Calculated properties

Task: estimate the r²SCAN result for Cs2ZnSn in P3121.
Answer: net magnetic moment 0.00 μB per atom

Q: What does r²SCAN give for the nickel iron nitride NiFeN in P4/mmm, no. 123 (remark: the magnetic order is undecided)?
A: The net magnetic moment is 0.96 μB per atom.

Task: estimate the r²SCAN result for the gallium selenide Ga₆Se in Pmna, no. 53.
Answer: net magnetic moment 0.00 μB per atom

Task: estimate the r2SCAN+rVV10 result for VSbP in Immm, no. 71.
Answer: net magnetic moment 0.00 μB per atom

Task: estimate the r2SCAN+U result for the manganese vanadium fluoride Mn₂VF₆ in P4₂/mnm, no. 136.
Answer: net magnetic moment 0.00 μB per atom

Task: estimate the r2SCAN+rVV10 result for ZnFeAl2Te6 in R-3m.
Answer: net magnetic moment 0.00 μB per atom

Q: What does r2SCAN+rVV10 give for the lanthanum vanadium telluride La₂VTe₅ in Pm, no. 6?
A: The net magnetic moment is 0.00 μB per atom.

Task: estimate the r2SCAN+rVV10 result for the gallium niobium molybdenum oxide GaNbMoO₇ in R3, no. 146.
Answer: net magnetic moment 0.00 μB per atom

Q: What does r²SCAN give for LiPb₅MnTa₆S₁₃ in R3m, no. 160 (remark: the magnetic order is undecided)?
A: The net magnetic moment is 0.00 μB per atom.

Task: estimate the r²SCAN result for CaSiN2 in Cmce.
Answer: net magnetic moment 0.00 μB per atom

Q: What does r2SCAN+rVV10 give for CdBeSe2 in Pna21?
A: The net magnetic moment is 0.00 μB per atom.

Task: estimate the r²SCAN result for SrTiC in P21/m.
Answer: net magnetic moment 0.04 μB per atom

Q: What does r²SCAN give for the iron cobalt boride Fe₂Co₂B in C2/m, no. 12?
A: The net magnetic moment is 1.68 μB per atom.

Task: estimate the r²SCAN result for the lanthanum yttrium scandium oxide LaYSc₂O₆ in Pmn2₁, no. 31.
Answer: net magnetic moment 0.00 μB per atom

Task: estimate the r2SCAN+rVV10 result for CdAl₂GeAs₄ in I4̄, no. 82.
Answer: net magnetic moment 0.00 μB per atom

Task: estimate the r²SCAN result for the barium titanium tantalum oxide Ba₄TiTa₃O₁₂ in P4/mmm, no. 123.
Answer: net magnetic moment 0.00 μB per atom

Task: estimate the r2SCAN+U+rVV10 result for nickel tellurite in Pnma, no. 62.
Answer: net magnetic moment 0.00 μB per atom

Task: estimate the r²SCAN result for Cu2HfO4 in P21.
Answer: net magnetic moment 0.00 μB per atom

Q: What does r2SCAN+rVV10 give for the lanthanum ruthenium silicide LaRuSi in P4/nmm, no. 129?
A: The net magnetic moment is 0.00 μB per atom.

Task: estimate the r²SCAN result for LiAlB₄C₄ in P6₃mc, no. 186.
Answer: net magnetic moment 0.00 μB per atom

Q: What does r2SCAN+rVV10 give for YReNSeF2 in P-1?
A: The net magnetic moment is 0.00 μB per atom.

Task: estimate the r2SCAN+U result for Li₄Ni₃Mn₃Nb₂O₁₆ in P1, no. 1 (remark: the magnetic order is undecided).
Answer: net magnetic moment 0.11 μB per atom

Task: estimate the r²SCAN result for Mg3W5Ag2 in Pmma.
Answer: net magnetic moment 0.00 μB per atom

Q: What does r²SCAN give for the strontium vanadium molybdenum germanide Sr₃V₂MoGe₃ in Pmma, no. 51?
A: The net magnetic moment is 0.00 μB per atom.